At the DFT (PBEsol) level, CdSbAs (P3m1) shows an elastic constant C13 of 43.36 GPa, an elastic constant C33 of 77.42 GPa, an elastic constant C44 of 32.29 GPa, a Poisson's ratio (Hill average) of 0.310, a longitudinal speed of sound in a polycrystal of 3.471 km/s and a transverse speed of sound in a polycrystal of 1.822 km/s. At the DFT (PBEsol) level, ordered Sc0.5Al0.25Ga0.25N (R3m) shows an elastic constant C13 of 95.66 GPa, an elastic constant C33 of 485.8 GPa, an elastic constant C44 of 123.9 GPa, a Poisson's ratio (Hill average) of 0.238, a longitudinal speed of sound in a polycrystal of 9.090 km/s and a transverse speed of sound in a polycrystal of 5.329 km/s.